Crystal & System & Functional & Remark & Net Bader charge on the cluster [e] & Adhesion energy against the free cluster frozen in this shape (positive if bound) [eV] \\
\hline
a 6-atom Cu cluster on bare InP(110) & lowest flat-lying form & r2SCAN+rVV10 & may include a change of the surface itself; an atom lies within the surface; the flat form isn't level & 1.06 & 12.73 \\